According to WC, ThRu2 (space group Fd-3m) (+2% biaxial strain in the (001) plane, other dimensions held) has a D(E) averaged from about 0.2 eV below to about 0.2 eV above EF of 1.271 states/eV per atom.

According to LDA, hexagonal TiAl (space group #187) (+1.6% biaxial (11-20) strain at constant perpendicular cell length) has a D(E) averaged from about 0.2 eV below to about 0.2 eV above EF of 1.304 states/eV per atom and an average band velocity magnitude at EF of 2.844 10⁵ m/s.

At the PBE level, tetragonal ordered In0.5Ga0.5Bi (space group #123) (ε_biax = +4.5% in the (001) plane) shows a D(E) averaged from about 0.2 eV below to about 0.2 eV above EF of 0.552 states/eV per atom, an elastic strain energy of 14.59 meV/atom and a half-trace of the in-plane stress tensor (compression negative) of 1.897 GPa.

According to LDA, tetragonal SnCdSeTe (space group #99) (remark: doubtful) has a D(E) averaged from about 0.2 eV below to about 0.2 eV above EF of 0.224 states/eV per atom and an average band velocity magnitude at EF of 6.153 10⁵ m/s.

At the PBEsol level, tetragonal ordered KTa0.5Nb0.5S3 (space group #123) shows a D(E) averaged from about 0.2 eV below to about 0.2 eV above EF of 0.349 states/eV per atom.

At the SCAN level, monoclinic ordered Ge0.5SiSn0.5C (space group #8) ([010] axis strained uniaxially by +1.5%) shows a D(E) averaged from about 0.2 eV below to about 0.2 eV above EF of 0.028 states/eV per atom.

According to PBEsol, rhombohedral ordered LiNb0.5Ta0.5Se3 (space group #148) (at the lattice parameters of Li2NbBiSe6) (remark: doubtful) has a D(E) averaged from about 0.2 eV below to about 0.2 eV above EF of 0.171 states/eV per atom.

At the optB88-vdW level, fcc Ti (ε_biax = +3% in the (110) plane) shows a D(E) averaged from about 0.2 eV below to about 0.2 eV above EF of 1.780 states/eV per atom, an average band velocity magnitude at EF of 3.313 10⁵ m/s and a half-trace of the in-plane stress tensor (compression negative) of 4.834 GPa.

At the r²SCAN level, orthorhombic LaTiSi2 (space group #31) (ε_biax = +0.5% in the (001) plane) shows a D(E) averaged from about 0.2 eV below to about 0.2 eV above EF of 0.609 states/eV per atom.

At the LAK level, In4AlN3Sb2 (space group R3m) (remark: doubtful) shows a D(E) averaged from about 0.2 eV below to about 0.2 eV above EF of 0.197 states/eV per atom.

According to optB88-vdW, NbAg (space group Cmmm) has a D(E) averaged from about 0.2 eV below to about 0.2 eV above EF of 0.806 states/eV per atom, an average band velocity magnitude at EF of 5.277 10⁵ m/s, a Hill-averaged shear modulus GH of 39.13 GPa, a VRH-averaged elastic modulus E of 107.1 GPa, a Voigt-Reuss-Hill Poisson ratio ν_VRH of 0.369 and a longitudinal wave speed cL in a polycrystal of 4.509 km/s.

According to r²SCAN, NiAs-type FeTe has a D(E) averaged from about 0.2 eV below to about 0.2 eV above EF of 0.824 states/eV per atom, an average band velocity magnitude at EF of 3.402 10⁵ m/s, a spin polarisation in the vicinity of the Fermi level of -36.94 % and a maximum site-projected spin moment of 2.217 Bohr magnetons. Experiment gives FeTe (P4/nmm) an ordered moment of 2 μB (for Fe, approximate value, slight excess Fe, neutron diffraction).